DFT results

Task: estimate the r²SCAN result for H substituting for O (4-fold site) in MoSc2CaO6 [R3, no. 146] (1 in 24) (remark: doubtful: the cells may differ in a second way, such as a distortion that only some of them made, so their differences needn't come from the stated change).
Answer: energy of substitution 3.70 eV

Task: estimate the N12 result for Ti substituting for Ta in Nb3Ta2HfN6 [P-6m2, no. 187] (1 in 8) (remark: doubtful: it includes the strain energy of another functional's geometry).
Answer: energy of substitution -1.14 eV

Q: What does HSE give for Co substituting for Cu in Cu2Pd3W [P4/mmm, no. 123] (1 in 8)?
A: The energy of substitution is -0.32 eV.

Task: estimate the SevenNet-0 (machine-learned potential) result for Zr substituting for Hf in Cr3Hf2Si [P6_3/mmc, no. 194] (1 in 12).
Answer: energy of substitution 0.19 eV